Calculations on a regular Ge-Ge bond plus N near the GeO2-on-Ge(001) interface (at a depth of 1.1 Å in the Ge from interface 1) with HSE06 (remark: one site in one model; this method missed its lab check) yield an isotropic Ge-73 hyperfine coupling constant of the atom with the largest spin density, charge state 0 of -224.5 MHz. With HSE06, we obtain for a Si vacancy near the interface of SiO2 on relaxed Si0.25Ge0.75(001) (2.4 Å into the Si0.25Ge0.75 from interface 1, at a site bonded to 2 Ge + 2 Si) (remark: one site in one model; this method missed its lab check) an isotropic Ge-73 hyperfine coupling constant of the atom with the largest spin density, charge state -1 of -127.5 MHz.